Calculated properties

Formula  Space group  Functional  Result
Sr2MnSn2O8  C2/m  r2SCAN+U  quadrupole coupling size (Mn) 20.8 MHz; highest NQR line (Mn) 6.06 MHz; field gradient Vzz (Sn) 10.3 ×10²¹ V/m²; field gradient's asymmetry (Sn) 0.53
La2FePtO6  P-1  r2SCAN+U  distance to the next valence band of its spin 0.73 eV
NbRh2Ir  P4/mmm  r2SCAN  reflectance (450 nm) 67 %; reflectance (550 nm) 63 %; reflectance (633 nm) 65 %; reflectance (650 nm) 66 %
HfNi5P2  Immm  r2SCAN  shear modulus 85.0 GPa; Young's modulus 225 GPa; Poisson ratio 0.32; density 9.21 g/cm³; hydrostatic bulk modulus 210 GPa; universal anisotropy index 0.41
CaCu3Ga2Ta2O12  Pn-3  r2SCAN  gap slope with pressure 2.9 meV/GPa; calculated gap slope with log volume -0.64 eV; calculated least direct gap slope with log volume -0.64 eV; log moment slope with log volume 0.11; hydrostatic bulk modulus 221 GPa
MgCm2IrO6  P2_1/c  r2SCAN  energy of formation -2.65 eV/atom
La4Cu3Si  Pmm2  r2SCAN  mean Bader basin volume (La) 26.9 Å³; mean Bader basin volume (Cu) 23.1 Å³; mean Bader basin volume (Si) 27.0 Å³
CaPt4Si2  P4_2/mnm  r2SCAN  bulk modulus 183 GPa